Computed values

CaCuGe (P$\bar{6}$m2, no. 187) was studied in DFT-r2SCAN, where its shear modulus equals 31 GPa and its Young's modulus equals 80 GPa. Within r2SCAN+rVV10, Al$_{10}$Si$_2$O$_{19}$ (Pm, no. 6) is found to have a bulk modulus of 129 GPa. Experiment gives Al5SiO9.5 (alloy, mullite, Pbam) a bulk modulus of 171 GPa (single crystal, 298 K, derived from single-crystal elastic constants, Brillouin spectroscopy). GeSe$_2$ (I$\bar{4}$2d, no. 122) (carriers: holes) was studied in HSE06 with spin-orbit coupling where it matters, at 300 K, where its density-of-states mass of the holes in HSE06 equals 0.72 mₑ. LaCr2Si2C (P4/mmm) was studied in DFT-r2SCAN, where its width of the hyperbolic range of photon energy equals 0.00 eV, its chroma C* equals 2, its lightness L* equals 75, its redness a* equals 0.00, its yellowness b* equals 1 and its least plasma energy over polarisations equals 2.09 eV. Within r2SCAN+rVV10, CsCl-type LaZn (Pm$\bar{3}$m, no. 221) is found to have a density of 6.53 g/cm³, an energy above competing phases of -5 meV/atom, a cohesive energy of 3.27 eV/atom and a states at Fermi level of 0.96 per eV per atom. Within time-dependent LDA, Cs$_2$IrOCl$_5$ (Cmcm, no. 63) is found to have a main peak of electron energy loss by TDDFT of 22.5 eV. Within AMSET without the carriers' screening of phonons (r2SCAN's bands fitted to HSE06's, with spin-orbit coupling), sulvanite-type Cu$_3$TaS$_4$ is found to have a share of polar phonons in the pure crystal's scattering of holes at 600 K of 91 %, a ratio of the best axis's peak power factor with holes at 600 K by AMSET to the worst axis's at that doping of 1.0, a peak power factor with holes at 600 K by AMSET along the best axis of 31.3 μW/(cm K²), a conductivity with 10¹⁹ holes per cm³ at 600 K by AMSET of 39 S/cm and a mobility with 10¹⁹ holes per cm³ at 600 K by AMSET of 24 cm²/(V s). MgHgTe$_2$ (I$\bar{4}$2d, no. 122) was studied in DD-r2SCANH with spin-orbit coupling, where its calculated band gap equals 1.64 eV. Within DFT-r2SCAN, HoMgSn (I4/mmm, no. 139) is found to have a redness a* less yellowness b* of -5.7. Within r2SCAN+rVV10, defect chalcopyrite ZnIn$_2$Te$_4$ is found to have a density of 5.72 g/cm³, an energy above competing phases of -17 meV/atom and a cohesive energy of 2.90 eV/atom. Measurements on it find a density of 5.83 g/cm³ (defect chalcopyrite). Ca$_2$NiTeO$_6$ (P2$_1$/c, no. 14) was studied in Meep, on r2SCAN+U with the gap of HSE06, where its wire-grid extinction ratio at 248 nm equals 3.8 dB and its wire-grid transmittance at 248 nm equals 87 %. HgFe2O4 (Fd-3m) (temperature: 300, mass of: Hg, mass: 58.9) was studied in Boltzmann equation in r2SCAN+U, with Hg's mass set to 58.9 (remark: without scattering by spins), where its mean lattice thermal conductivity at 300 K by the Boltzmann equation in r2SCAN+U, with one element's mass changed equals 5.03 W/(m K), its lattice thermal conductivity in its best direction at 300 K by the Boltzmann equation in r2SCAN+U, with one element's mass changed equals 5.03 W/(m K), its lattice thermal conductivity in its worst direction at 300 K by the Boltzmann equation in r2SCAN+U, with one element's mass changed equals 5.03 W/(m K), its ratio of the best direction's lattice thermal conductivity to the worst's at 300 K by the Boltzmann equation in r2SCAN+U, with one element's mass changed equals 1.00, its mean lattice thermal conductivity with one isotope of each element at 300 K by the Boltzmann equation in r2SCAN+U, with one element's mass changed equals 5.04 W/(m K) and its lattice thermal conductivity along a at 300 K by the Boltzmann equation in r2SCAN+U, with one element's mass changed equals 5.03 W/(m K).